DFT results

Q: What does PBEsol+D3(BJ) give for Cd3ZnSeTe3 (P3m1) (remark: doubtful: it includes the strain energy of another functional's geometry)?
A: The formation energy is -0.30 eV per atom.

Task: estimate the r²SCAN0 result for Ga2CaSr2P4 (No. 1) (+1.5% axial strain in the [100] direction).
Answer: calculated direct gap E_g,dir 2.761 eV

Q: What does HSE06 give for IrHgF6 (No. 148)?
A: The highest spin moment of any atom is 0.631 μ_B.

Task: estimate the mTASK result for Al2Se3S2 (No. 8).
Answer: hole effective mass m_h* harmonically averaged over directions 1.537 m0

Q: What does r²SCAN give for BaGeAs2O8 (C2/m) (+1.6% biaxial strain in the (001) plane, other dimensions held)?
A: The absorption edge at α = 10 μm⁻¹ is 4.985 eV, the reflectivity at 589 nm is 8.607 %, the refractive index at 589 nm is 1.830, the extinction coefficient k at 589 nm is 0.000, the refractive index at 193 nm is 2.090 and the extinction coefficient k at 193 nm is 0.464.

Q: What does rVV10 give for V2LiNaS4 (No. 164)?
A: The electron band mass is 1.03 m0.

Task: estimate the rVV10 result for C6I2N4Te2 (No. 14) (P = 6 GPa).
Answer: atomic volume 14.7 Å^3/atom

Q: What does rev-vdW-DF2 give for Bi2Sc2Sb2Te9 (No. 8) (P = 4 GPa)?
A: The calculated E_g is 0.25 eV.

Task: estimate the DD-PBE0 result for BiN2F5 (No. 71).
Answer: calculated direct gap E_g,dir 7.801 eV

Q: What does r²SCAN give for ZnCd2Mg3Te6 (No. 115) (+1.5% axial strain in the [001] direction)?
A: The calculated E_g is 1.98 eV.

Q: What does HSE06 give for C14 Cr2Ti (No. 194) ((10-10) biaxial strain, ε = -1.5%)?
A: The density of electronic states g(E) within roughly 0.4 eV on either side of the Fermi level is 0.431 states/eV per atom, the E_strained − E_unstrained is 6.819 meV atom⁻¹ and the direction-averaged in-plane stress σ_ip (positive for tension) is -5.703 GPa.

Task: estimate the EAM (force field) result for AlTa5 (No. 65) (remark: doubtful: it relaxed to a cell whose proportions differ from the given one's by over 8%).
Answer: wavenumber of the lowest-lying optical phonon at the Brillouin zone centre (negative if imaginary) 64.58 cm⁻¹

Task: estimate the MS2 result for Tl6OSe2 (No. 164).
Answer: electron band mass 0.19 m0

Q: What does PBEsol give for RuMo3CN (No. 44) (+0.5% axial strain in the [100] direction)?
A: The atomic volume is 11.8 Å^3/atom.

Q: What does MACE-MPA-0 (machine-learned potential) give for Ba2ZnSeO6 (Fm-3m) (remark: without LO-TO splitting)?
A: The maximum zone-center phonon frequency (no LO-TO splitting) is 558 cm⁻¹.

Task: estimate the B1WC result for PbGe2Si5 (No. 25) (P = 2 GPa) (remark: doubtful).
Answer: extinction coefficient k at 589 nm 0.259

Q: What does HSE06 give for Al5GaCo6 (No. 65) ((001) biaxial strain, ε = +0.5%)?
A: The density of electronic states g(E) within roughly 0.4 eV on either side of the Fermi level is 0.266 states/eV per atom, the E_strained − E_unstrained is 0.695 meV atom⁻¹ and the direction-averaged in-plane stress σ_ip (positive for tension) is 2.027 GPa.

Q: What does GW (G0W0 from PBE) give for InAlS3 (R3c) (+1% biaxial strain in the (0001) plane)?
A: The calculated direct gap E_g,dir is 2.589 eV.

Q: What does GLLB-SC give for Cu2KRb3Sb2 (No. 6) (-3.6% axial strain in the [100] direction) (remark: doubtful)?
A: The hole effective mass m_h* harmonically averaged over directions is 2.402 m0.

Q: What does HSE06 give for InCs2Cl5 (No. 123) (-1% axial strain in the [100] direction)?
A: The calculated E_g is 4.37 eV.

Q: What does MACE-MPA-0 (machine-learned potential) give for CoErC (No. 131)?
A: The atomic volume is 14.7 Å^3/atom.

Q: What does HISS give for Sc6CSb (R-3)?
A: The density of electronic states g(E) within roughly 0.2 eV on either side of the Fermi level is 0.861 states/eV per atom.

Task: estimate the LDA result for Fe3PtNi2 (Pmma).
Answer: total magnetic moment per atom 1.55 Bohr magnetons per atom

Q: What does HSE06 give for BaPbTa2S6 (P4/mmm) (remark: doubtful: it includes the strain energy of another functional's geometry)?
A: The formation energy is -1.08 eV per atom.

Task: estimate the HSE06 result for Na4SO5 (No. 79).
Answer: formation energy -1.47 eV per atom

Q: What does PBEsol give for Al5NiCoTa (No. 25) (constrained to the TaNbNiAl5 lattice)?
A: The bulk modulus B_0 is 97 GPa.

Task: estimate the PET-MAD-S 1.6 (machine-learned potential) result for VNbO5 (No. 129).
Answer: atomic volume 13.5 Å^3/atom

Q: What does SCAN+rVV10 give for Ti2ZrHfS4Se4 (No. 12) (P = 2 GPa)?
A: The atomic volume is 21.2 Å^3/atom.

Task: estimate the LDA result for FeCo3N (Pm-3m) (+2.4% uniaxial strain along [110]).
Answer: E_strained − E_unstrained 4.840 meV atom⁻¹ and axial stress under uniaxial loading (tensile positive) 6.688 GPa

Q: What does r²SCAN give for Cd2SiGeP3Bi (No. 1)?
A: The atomic volume is 24.4 Å^3/atom.

Q: What does PET-MAD-S 1.6 (machine-learned potential) give for Ag4Ga4SeSTe6 (Pm) (remark: without LO-TO splitting)?
A: The maximum zone-center phonon frequency (no LO-TO splitting) is 244 cm⁻¹.

Q: What does HSEsol give for Ga6AuSr (No. 123)?
A: The calculated E_g is 0.00 eV.